Simulation summary

r2SCAN+rVV10 predicts that Ba2Zn3P2O2 (space group I4/mmm) has a formation energy of -1.50 eV/atom. an optimally tuned hybrid with spin-orbit coupling predicts that LiRaF3 (space group Pm-3m) has a computed band gap of 11.37 eV.